When aqueous-phase Si-N cleavage by HF + HCl in Si(OH)₃-NH₂ (SiN cluster model) (3 further explicit waters, etchant at 1 mol/L, its parts already together, associative path) is calculated with PBE0-D3(BJ)/SMD//B3LYP-D4 (remark: this method missed its lab check), the Gibbs energy of the reactant complex relative to the separated reactants (25 °C) is -31.4 kJ/mol, the Gibbs energy of the first transition state relative to the separated reactants (Si-F forms and H transfer, 25 °C) is -11.3 kJ/mol, the Gibbs energy of the intermediate relative to the separated reactants (adduct, 25 °C) is -52.7 kJ/mol, the Gibbs energy of the second transition state relative to the separated reactants (Si-N breaks, 25 °C) is -33.7 kJ/mol and the Gibbs energy of the product complex relative to the separated reactants (25 °C) is -112.3 kJ/mol.
When the aqueous cleavage of the Si-O bond of Si(OH)2-O in the ring Si(OH)2O(SiH2O)3 (a cluster model of SiO2) by H3PO4 (3 further explicit waters, etchant at 1 mol/L, associative path) is calculated with r²SCAN-D4/SMD//B3LYP-D4 (remark: this method missed its lab check), the Gibbs energy of the reactant complex relative to the separated reactants (25 °C) is 18.7 kJ/mol, the Gibbs energy of the first transition state relative to the separated reactants (Si-O forms, 25 °C) is 54.9 kJ/mol, the Gibbs energy of the first intermediate relative to the separated reactants (adduct, 25 °C) is 45.1 kJ/mol, the Gibbs energy of the second transition state relative to the separated reactants (H transfer, 25 °C) is 67.6 kJ/mol, the Gibbs energy of the second intermediate relative to the separated reactants (adduct, 25 °C) is 62.4 kJ/mol and the Gibbs energy of the product complex relative to the separated reactants (25 °C) is 21.5 kJ/mol.
When H₃O⁺-promoted hydrolysis of the Si–O bond in the Ga silicate model cluster Si(OH)₃-OGa(OH)₂(H₂O) in water (3 further explicit waters, etchant at 1 mol/L, associative path) is calculated with PBE0-D3(BJ)/SMD//B3LYP-D4 (remark: this method missed its lab check; includes the metal's uptake of water; the metal may hold too few waters; forms with a further bridge, which can be much lower, were left out), the Gibbs energy of the reactant complex relative to the separated reactants (25 °C) is -10.6 kJ/mol, the Gibbs energy of the first intermediate relative to the separated reactants (adduct, 25 °C) is 51.4 kJ/mol, the Gibbs energy of the second transition state relative to the separated reactants (H transfer, 25 °C) is 50.0 kJ/mol, the Gibbs energy of the second intermediate relative to the separated reactants (adduct, 25 °C) is 41.9 kJ/mol, the Gibbs energy of the third transition state relative to the separated reactants (Si-O breaks, 25 °C) is 48.3 kJ/mol and the Gibbs energy of the product complex relative to the separated reactants (25 °C) is 1.5 kJ/mol.
When Ga–O bond scission in Ga(OH)₂(H₂O)–OSn(OH)₃ (cluster model of In-, Ga-, Zn- or Sn-based oxides like IGZO or ITO) by HCl in water (3 further explicit waters, etchant at 1 mol/L, its parts already together, a path on which the metal first binds the new group) is calculated with r²SCAN-D4/SMD//B3LYP-D4 (remark: this method missed its lab check; includes the metal's uptake of water; the metal may hold too few waters; forms with a further bridge, which can be much lower, were left out), the Gibbs energy of the reactant complex relative to the separated reactants (25 °C) is -97.5 kJ/mol, the Gibbs energy of the first transition state relative to the separated reactants (Ga-Cl forms and H transfer, 25 °C) is -87.2 kJ/mol, the Gibbs energy of the intermediate relative to the separated reactants (with the bond whole and a new group other than water on the metal, 25 °C) is -106.6 kJ/mol and the Gibbs energy of the product complex relative to the separated reactants (25 °C) is -102.8 kJ/mol.
When water-mediated B–F bond cleavage in aqueous [B(OH)F₂–F]⁻ (3 further explicit waters, in pure water, dissociative path) is calculated with r²SCAN-D4/SMD//B3LYP-D4 (remark: this method missed its lab check), the Gibbs energy of the reactant complex relative to the separated reactants (25 °C) is 10.3 kJ/mol, the Gibbs energy of the intermediate relative to the separated reactants (with the bond broken and nothing in its place, 25 °C) is 73.3 kJ/mol and the Gibbs energy of the product complex relative to the separated reactants (25 °C) is 27.6 kJ/mol.
When Ge-Ge scission by H2O(l) (Ge model cluster: Ge(GeH₃)₃-GeH₃) (3 further explicit waters, in pure water, direct path with no adduct) is calculated with LC-ωPBE-D3(BJ)/SMD//B3LYP-D4 (remark: this method missed its lab check), the Gibbs energy of the reactant complex relative to the separated reactants (25 °C) is 18.2 kJ/mol, the Gibbs energy of the first intermediate relative to the separated reactants (with the bond broken and a new group on the center, 25 °C) is 179.3 kJ/mol, the Gibbs energy of the second intermediate relative to the separated reactants (with the bond broken and a new group on the center, 25 °C) is 174.9 kJ/mol and the Gibbs energy of the product complex relative to the separated reactants (25 °C) is 48.2 kJ/mol.
We ran ωB97M-V/SMD//B3LYP-D4 on the aqueous cleavage of the Si-O bond of SiF2-O in the ring SiF2O(SiH2O)3 (a cluster model of SiO2) by water (3 further explicit waters, in pure water, associative path) (remark: this method missed its lab check) and found that its Gibbs energy of the reactant complex relative to the separated reactants (25 °C) is 17.3 kJ/mol, its Gibbs energy of the first transition state relative to the separated reactants (Si-O forms, 25 °C) is 30.1 kJ/mol, its Gibbs energy of the first intermediate relative to the separated reactants (adduct, 25 °C) is 16.4 kJ/mol, its Gibbs energy of the second transition state relative to the separated reactants (H transfer, 25 °C) is 17.9 kJ/mol, its Gibbs energy of the second intermediate relative to the separated reactants (adduct, 25 °C) is 15.6 kJ/mol and its Gibbs energy of the third transition state relative to the separated reactants (Si-O breaks and H transfer, 25 °C) is 45.4 kJ/mol.
When the aqueous cleavage of the Sn-O bond of Sn(CH3)(OH)2-OSn(OH)2CH3 (a cluster model of a tin-oxo resist) by oxalic acid (3 further explicit waters, etchant at 1 mol/L, a path on which the metal first binds the new group) is calculated with ωB97M-V/C-PCM//B3LYP-D4 (remark: this method missed its lab check; includes the metal's uptake of water; the metal may hold too few waters; forms with a further bridge, which can be much lower, were left out), the Gibbs energy of the reactant complex relative to the separated reactants (25 °C) is 8.3 kJ/mol, the Gibbs energy of the first intermediate relative to the separated reactants (with the bond whole and a new group other than water on the metal, 25 °C) is -24.2 kJ/mol, the Gibbs energy of the second transition state relative to the separated reactants (Sn-O forms, 25 °C) is -5.1 kJ/mol, the Gibbs energy of the second intermediate relative to the separated reactants (with the bond whole and a new group other than water on the metal, 25 °C) is -71.5 kJ/mol, the Gibbs energy of the third transition state relative to the separated reactants (2 H transfers, 25 °C) is -45.8 kJ/mol and the Gibbs energy of the third intermediate relative to the separated reactants (with the bond whole and a new group other than water on the metal, 25 °C) is -67.9 kJ/mol.
We ran ωB97M-V/C-PCM//B3LYP-D4 on peracetic acid oxidation of the Ge–Ge bond of the Ge model cluster GeH(GeH₃)₂–GeH₃ in water (3 further explicit waters, etchant at 1 mol/L, one-step oxidation) (remark: this method missed its lab check) and found that its Gibbs energy of the reactant complex relative to the separated reactants (25 °C) is 40.7 kJ/mol and its Gibbs energy of the product complex relative to the separated reactants (25 °C) is -306.6 kJ/mol.
We ran PBE0-D3(BJ)/SMD//B3LYP-D4 on the Si–H bond-breaking reaction of Si(SiH₃)₂(OH)–H, a cluster model for Si, with F⁻(aq) (3 further explicit waters, etchant at 1 mol/L, associative path) (remark: this method missed its lab check) and found that its Gibbs energy of the reactant complex relative to the separated reactants (25 °C) is 18.8 kJ/mol, its Gibbs energy of the first transition state relative to the separated reactants (Si-F forms, 25 °C) is 49.2 kJ/mol, its Gibbs energy of the intermediate relative to the separated reactants (adduct, 25 °C) is 40.0 kJ/mol, its Gibbs energy of the second transition state relative to the separated reactants (Si-H breaks and 2 H transfers, 25 °C) is 77.3 kJ/mol and its Gibbs energy of the product complex relative to the separated reactants (25 °C) is -30.7 kJ/mol.
When the aqueous cleavage of the Si-O bond of Si(OSi(OH)3)2(OH)-OSi(OH)3 (a cluster model of SiO2) by F⁻ (3 further explicit waters, etchant at 1 mol/L, associative path) is calculated with ωB97M-V/SMD//B3LYP-D4 (remark: this method missed its lab check), the Gibbs energy of the reactant complex relative to the separated reactants (25 °C) is -5.6 kJ/mol, the Gibbs energy of the first transition state relative to the separated reactants (Si-F forms, 25 °C) is 30.2 kJ/mol, the Gibbs energy of the intermediate relative to the separated reactants (adduct, 25 °C) is 21.4 kJ/mol, the Gibbs energy of the second transition state relative to the separated reactants (Si-O breaks, 25 °C) is 52.0 kJ/mol and the Gibbs energy of the product complex relative to the separated reactants (25 °C) is 20.2 kJ/mol.
We ran PBE0-D3(BJ)/SMD//B3LYP-D4 on OH⁻-mediated Ge–Si bond scission in the SiGe model cluster GeH(SiH₃)₂-SiH₃ in water (3 further explicit waters, etchant at 1 mol/L, direct path with no adduct) (remark: this method missed its lab check) and found that its Gibbs energy of the reactant complex relative to the separated reactants (25 °C) is 31.6 kJ/mol, its Gibbs energy of the intermediate relative to the separated reactants (with the bond broken and a new group on the center, 25 °C) is 117.2 kJ/mol, its Gibbs energy of the second transition state relative to the separated reactants (H transfer, 25 °C) is 124.8 kJ/mol and its Gibbs energy of the product complex relative to the separated reactants (25 °C) is 49.3 kJ/mol.
We ran r²SCAN-D4/SMD//B3LYP-D4 on the aqueous oxidation of the Si-Si bond of Si(AsH2)(SiH3)(OH)-SiH3 (a cluster model of silicon with arsenic) by peracetic acid (3 further explicit waters, etchant at 1 mol/L, multistep oxidation) (remark: this method missed its lab check) and found that its Gibbs energy of the reactant complex relative to the separated reactants (25 °C) is 14.9 kJ/mol, its Gibbs energy of the first transition state relative to the separated reactants (Si-O forms and H transfer, 25 °C) is 65.5 kJ/mol, its Gibbs energy of the intermediate relative to the separated reactants (adduct, 25 °C) is 52.5 kJ/mol, its Gibbs energy of the second transition state relative to the separated reactants (Si-O forms, Si-Si breaks and O-O breaks, 25 °C) is 44.7 kJ/mol and its Gibbs energy of the product complex relative to the separated reactants (25 °C) is -493.8 kJ/mol.
We ran ωB97M-V/SMD//B3LYP-D4 on the aqueous cleavage of the Si-N bond of Si(NHSiH3)2F-NHSiH3 (a cluster model of silicon nitride) by HO2⁻ (keeping its O-O bond) (3 further explicit waters, etchant at 1 mol/L, associative path) (remark: this method missed its lab check) and found that its Gibbs energy of the reactant complex relative to the separated reactants (25 °C) is 20.4 kJ/mol, its Gibbs energy of the first transition state relative to the separated reactants (Si-O forms, 25 °C) is 32.3 kJ/mol, its Gibbs energy of the first intermediate relative to the separated reactants (adduct, 25 °C) is -18.0 kJ/mol, its Gibbs energy of the second intermediate relative to the separated reactants (adduct, 25 °C) is 21.6 kJ/mol, its Gibbs energy of the third transition state relative to the separated reactants (Si-N breaks, 25 °C) is 21.9 kJ/mol and its Gibbs energy of the product complex relative to the separated reactants (25 °C) is -36.6 kJ/mol.
When OH⁻-mediated Zr–O bond scission in the ZrO₂ model cluster Zr(OH)₃-OZr(OH)₃ in water (3 further explicit waters, etchant at 1 mol/L, hydrolysis) is calculated with ωB97M-V/C-PCM//B3LYP-D4 (remark: this method missed its lab check; includes the metal's uptake of water; the metal may hold too few waters; forms with a further bridge, which can be much lower, were left out), the Gibbs energy of the reactant complex relative to the separated reactants (25 °C) is -142.3 kJ/mol, the Gibbs energy of the transition state relative to the separated reactants (Zr-O breaks, 25 °C) is -84.6 kJ/mol and the Gibbs energy of the product complex relative to the separated reactants (25 °C) is -125.7 kJ/mol.
We ran ωB97M-V/C-PCM//B3LYP-D4 on the aqueous cleavage of the Si-N bond of Si(NH2)2F-NHSiH3 (a cluster model of silicon nitride) by HO2⁻ (keeping its O-O bond) (3 further explicit waters, etchant at 1 mol/L, associative path) (remark: this method missed its lab check) and found that its Gibbs energy of the reactant complex relative to the separated reactants (25 °C) is 16.6 kJ/mol, its Gibbs energy of the first transition state relative to the separated reactants (Si-O forms, 25 °C) is 33.3 kJ/mol, its Gibbs energy of the first intermediate relative to the separated reactants (adduct, 25 °C) is -13.0 kJ/mol, its Gibbs energy of the second intermediate relative to the separated reactants (adduct, 25 °C) is 34.8 kJ/mol, its Gibbs energy of the third transition state relative to the separated reactants (Si-N breaks, 25 °C) is 38.3 kJ/mol and its Gibbs energy of the product complex relative to the separated reactants (25 °C) is -26.3 kJ/mol.
When the aqueous cleavage of the Si-N bond of Si(NH2)3-N(SiH3)2 (a cluster model of silicon nitride) by water (helped by NH4⁺) (3 further explicit waters, etchant at 1 mol/L, associative path) is calculated with r²SCAN-D4/SMD//B3LYP-D4 (remark: this method missed its lab check), the Gibbs energy of the reactant complex relative to the separated reactants (25 °C) is 9.0 kJ/mol, the Gibbs energy of the first transition state relative to the separated reactants (Si-O forms and H transfer, 25 °C) is 39.4 kJ/mol, the Gibbs energy of the first intermediate relative to the separated reactants (adduct, 25 °C) is -9.3 kJ/mol, the Gibbs energy of the second transition state relative to the separated reactants (H transfer, 25 °C) is -11.8 kJ/mol, the Gibbs energy of the second intermediate relative to the separated reactants (adduct, 25 °C) is -36.8 kJ/mol and the Gibbs energy of the third transition state relative to the separated reactants (Si-O forms, 25 °C) is 13.5 kJ/mol.
When aqueous-phase Si-N cleavage by HF + HCl in Si(NH₂)₂(OH)-NHSiH₃ (SiN cluster model) (3 further explicit waters, etchant at 1 mol/L, its parts already together, associative path) is calculated with PBE0-D3(BJ)/SMD//B3LYP-D4 (remark: this method missed its lab check), the Gibbs energy of the reactant complex relative to the separated reactants (25 °C) is -32.4 kJ/mol, the Gibbs energy of the first transition state relative to the separated reactants (Si-F forms, 25 °C) is -12.1 kJ/mol, the Gibbs energy of the first intermediate relative to the separated reactants (adduct, 25 °C) is -103.9 kJ/mol, the Gibbs energy of the second intermediate relative to the separated reactants (adduct, 25 °C) is -84.7 kJ/mol, the Gibbs energy of the third intermediate relative to the separated reactants (adduct, 25 °C) is -69.6 kJ/mol and the Gibbs energy of the fourth transition state relative to the separated reactants (2 H transfers, 25 °C) is -64.1 kJ/mol.
When the aqueous oxidation of the Si-P bond of SiH2(OH)-PH2 (a cluster model of phosphorus-doped silicon) by H2O2 (3 further explicit waters, etchant at 1 mol/L, multistep oxidation) is calculated with DLPNO-CCSD(T)/CBS//B3LYP-D4 plus ωB97M-V/SMD solvation (remark: this method missed its lab check), the Gibbs energy of the reactant complex relative to the separated reactants (25 °C) is 30.0 kJ/mol, the Gibbs energy of the first intermediate relative to the separated reactants (adduct, 25 °C) is 85.7 kJ/mol, the Gibbs energy of the second transition state relative to the separated reactants (H transfer, 25 °C) is 95.2 kJ/mol, the Gibbs energy of the second intermediate relative to the separated reactants (adduct, 25 °C) is 49.0 kJ/mol, the Gibbs energy of the third transition state relative to the separated reactants (P-O forms, Si-P breaks, O-O breaks and 2 H transfers, 25 °C) is 96.5 kJ/mol and the Gibbs energy of the product complex relative to the separated reactants (25 °C) is -407.5 kJ/mol.
We ran ωB97M-V/C-PCM//B3LYP-D4 on the aqueous oxidation of the Ge-Si bond of GeH-Si at a corner of a ten-atom cage cut from silicon and capped with H, as on a (111) face, with Si elsewhere (a cluster model of SiGe) by HO2⁻ (3 further explicit waters, etchant at 1 mol/L, multistep oxidation) (remark: this method missed its lab check) and found that its Gibbs energy of the reactant complex relative to the separated reactants (25 °C) is 25.4 kJ/mol, its Gibbs energy of the first transition state relative to the separated reactants (Si-O forms, 25 °C) is 49.8 kJ/mol, its Gibbs energy of the intermediate relative to the separated reactants (with the bond whole, 25 °C) is -3.9 kJ/mol, its Gibbs energy of the second transition state relative to the separated reactants (Ge-O forms, Ge-Si breaks and O-O breaks, 25 °C) is 37.2 kJ/mol and its Gibbs energy of the product complex relative to the separated reactants (25 °C) is -385.2 kJ/mol.
We ran LC-ωPBE-D3(BJ)/SMD//B3LYP-D4 on the aqueous oxidation of the Ge-Si bond of GeH(SiH3)F-SiH3 (a cluster model of SiGe) by HO2⁻ (3 further explicit waters, etchant at 1 mol/L, multistep oxidation) (remark: this method missed its lab check) and found that its Gibbs energy of the reactant complex relative to the separated reactants (25 °C) is 12.4 kJ/mol, its Gibbs energy of the first intermediate relative to the separated reactants (adduct, 25 °C) is 19.8 kJ/mol, its Gibbs energy of the second intermediate relative to the separated reactants (with the bond whole, 25 °C) is 13.7 kJ/mol, its Gibbs energy of the third transition state relative to the separated reactants (Ge-O forms, Ge-Si breaks, O-O breaks and H transfer, 25 °C) is 56.4 kJ/mol and its Gibbs energy of the product complex relative to the separated reactants (25 °C) is -456.5 kJ/mol.
We ran ωB97M-V/C-PCM//B3LYP-D4 on neutral Si–N hydrolysis of Si(OH)₃-NHSiF₃ (Si3N4 cluster model) in water (3 further explicit waters, in pure water, associative path) (remark: this method missed its lab check) and found that its Gibbs energy of the reactant complex relative to the separated reactants (25 °C) is 12.4 kJ/mol, its Gibbs energy of the intermediate relative to the separated reactants (adduct, 25 °C) is 88.0 kJ/mol, its Gibbs energy of the second transition state relative to the separated reactants (Si-N breaks and H transfer, 25 °C) is 94.4 kJ/mol and its Gibbs energy of the product complex relative to the separated reactants (25 °C) is -11.0 kJ/mol.
When Si–N hydrolysis at Si(OH)₂-NH in cyclic Si(OH)₂NH(SiH₂NH)₂ (silicon nitride cluster model, aq, H₃PO₄-assisted) (3 further explicit waters, etchant at 1 mol/L, associative path) is calculated with ωB97M-V/SMD//B3LYP-D4 (remark: this method missed its lab check), the Gibbs energy of the reactant complex relative to the separated reactants (25 °C) is 13.3 kJ/mol, the Gibbs energy of the first transition state relative to the separated reactants (Si-O forms, 25 °C) is 40.1 kJ/mol, the Gibbs energy of the first intermediate relative to the separated reactants (adduct, 25 °C) is 21.8 kJ/mol, the Gibbs energy of the second intermediate relative to the separated reactants (adduct, 25 °C) is 21.4 kJ/mol, the Gibbs energy of the third transition state relative to the separated reactants (H transfer, 25 °C) is 32.0 kJ/mol and the Gibbs energy of the third intermediate relative to the separated reactants (adduct, 25 °C) is 22.6 kJ/mol.
When acid hydrolysis of the Sn–N bond by aqueous H₃O⁺ in the Sn(OH)₃-NHSn(OH)₃ cluster model of an oxidized tin nitride surface (3 further explicit waters, etchant at 1 mol/L, hydrolysis) is calculated with ωB97M-V/C-PCM//B3LYP-D4 (remark: this method missed its lab check; includes the metal's uptake of water; the metal may hold too few waters; forms with a further bridge, which can be much lower, were left out), the Gibbs energy of the reactant complex relative to the separated reactants (25 °C) is -99.1 kJ/mol and the Gibbs energy of the product complex relative to the separated reactants (25 °C) is -96.0 kJ/mol.